When trigonal HgZn4Te5 in P3m1, trigonal is calculated with DFT (r2SCAN), the formation energy is -0.47 eV per atom.
When orthorhombic CaRu2P2 in Fmmm, orthorhombic is calculated with HSE12s, the computed band gap is 0.00 eV.
When orthorhombic InScO3 in Imma, orthorhombic (in the YScO3 lattice) is calculated with hybrid DFT (HSE06), the mean distance to the nearest neighbour is 2.074 Å and the mean distance from the In site to its 5 nearest neighbours is 2.197 Å.
We ran GFN1-xTB (tight binding) on Zr3Se2S in R32 and found that its shear modulus (Hill average) is 31.44 GPa, its Young's modulus (Hill average) is 79.45 GPa, its highest zone-centre vibration of the computed cell is 198.1 cm⁻¹, its energy of mixing from ZrS and ZrSe in the P-6m2 structure is -12.34 meV/atom, its Poisson's ratio (Hill average) is 0.263 and its longitudinal speed of sound in a polycrystal is 4.035 km/s.
When Mn3ZnC in Pm-3m (+2.4% biaxial strain in the (110) plane) is calculated with BLYP, the net magnetic moment is 1.43 μB per atom. When unstrained Mn3ZnC (perovskite, Pm-3m) is measured, the saturation moment per atom is 0.6 μB.
We ran DFT (r2SCAN) on orthorhombic CaSnS3 in Pnma, orthorhombic (remark: doubtful) and found that its mean electronic relative permittivity is 8.188 and its long-wavelength refractive index (mean over directions) is 2.861.
When In3GaAsSb3 in Pm is calculated with DFT (r2SCAN), the lowest optical phonon at the zone centre (negative if imaginary) is 32.37 cm⁻¹.
We ran DFT-PBEsol on Fe2CoPd in C2/m and found that its volume is 12.1 Å³ per atom.
We ran hybrid DFT (HSE06) on monoclinic LaAuSO2 in P21, monoclinic (under biaxial strain of -1.2% in the (001) plane) and found that its longest distance from S to its first shell of neighbours is 2.313 Å and its strain normal to the (001) plane is 0.813 %.
We ran DFT-PBEsol on trigonal Mn5Ge in P-3m1, trigonal (remark: without LO-TO splitting) and found that its highest zone-center phonon frequency is 306 cm⁻¹.
When Cu2GaAlSeS3 in P1 is calculated with PET-OMat-S (machine-learned potential), the formation energy is -0.66 eV per atom.
We ran SevenNet-l3i5 (machine-learned potential) on monoclinic wolframite scandium niobate and found that its volume is 12.1 Å³ per atom.
When rhombohedral Ge7SSe5Te in R3m, rhombohedral is calculated with DFT-PBEsol, the bulk modulus is 49 GPa.
When cubic SrLaAuIn in F-43m, cubic is calculated with DFT (r2SCAN), the volume is 29.6 Å³ per atom.
When cubic HfNiBi in F-43m, cubic is calculated with DFT (r2SCAN), the computed band gap is 0.00 eV.
We ran DFT (LDA) on ZrReSn2S8 in C2/m and found that its computed band gap is 0.00 eV.
We ran optB88-vdW on monoclinic KAuICl in Cm, monoclinic and found that its volume is 43.2 Å³ per atom.
When trigonal InGaPAs in P3m1, trigonal (under biaxial strain of +1.6% in the (10-10) plane) is calculated with r2SCAN-L (remark: doubtful: the gap is so narrow that the bands may be crossed or inverted), the computed band gap is 0.05 eV.
We ran hybrid DFT (HSE06) on CsKSb2STe2Se in P1 and found that its formation energy is -0.68 eV per atom.
When MgZnGeSe3S in P1 is calculated with WC, the mean electron effective mass is 0.17 electron masses.
When cubic ScNi4In in F-43m, cubic is calculated with DFT-PBEsol, the electron-phonon coupling constant λ is 0.238 and the electrons' mean free path at 300 K is 5.066 nm.
We ran SevenNet-l3i5 (machine-learned potential) on SrCu2Al3 in P6/mmm and found that its volume is 18.4 Å³ per atom.
We ran DFT-PBEsol on trigonal CaLaCu2As2 in P-3m1, trigonal (in the CaLaPd2As2 lattice) and found that its density of states within about 0.2 eV of the Fermi level is 0.328 states/eV per atom.
When rhombohedral ScInGa2N4 in R-3m, rhombohedral (under biaxial strain of -1.2% in the (0001) plane) is calculated with DFT-PBEsol, the lattice constant a is 3.083 Å, the lattice constant c is 30.40 Å, the density is 7.070 g/cm³, the mean distance to the nearest neighbour is 2.160 Å, the shortest distance from Sc to its first shell of neighbours is 2.193 Å and the longest distance from Sc to its first shell of neighbours is 2.193 Å.
We ran BEEF-vdW on tetragonal TaRh in P4/mmm, tetragonal and found that its elastic constant C13 is 171.8 GPa, its elastic constant C33 is 375.1 GPa, its elastic constant C44 is 111.2 GPa, its Poisson's ratio (Hill average) is 0.338, its longitudinal speed of sound in a polycrystal is 4.855 km/s and its transverse speed of sound in a polycrystal is 2.404 km/s.
When rhombohedral InAgSSe in R-3m, rhombohedral is calculated with hybrid DFT (HSE06), the volume is 23.9 Å³ per atom.
When tetragonal Nb2Ru in P4/mmm, tetragonal is calculated with hybrid DFT (HSE06), the lowest optical phonon at the zone centre (negative if imaginary) is 80.38 cm⁻¹.
When Ga2AlB2P5 in Cm is calculated with DFT (r2SCAN), the density is 3.438 g/cm³, the mean distance to the nearest neighbour is 2.117 Å, the lattice constant a is 18.94 Å, the lattice constant b is 3.576 Å, the lattice constant c is 5.075 Å and the β of the conventional cell is 105.4 °.
We ran SG4 on monoclinic BeZnTeS in Pm, monoclinic (remark: doubtful) and found that its mean electronic relative permittivity is 7.298 and its long-wavelength refractive index (mean over directions) is 2.701.
We ran hybrid DFT (HSE06) on Lu2Rh2Sb in Immm and found that its computed band gap is 0.00 eV.
When eta-manganese(II) nitride (uniaxial strain ∥ [001]: -1.6%) is calculated with hybrid DFT (HSE06), the computed band gap is 0.00 eV.
We ran DFT-PBEsol on orthorhombic CsZnI3 in Cmc21, orthorhombic (P = 3 GPa) and found that its volume is 34.9 Å³ per atom.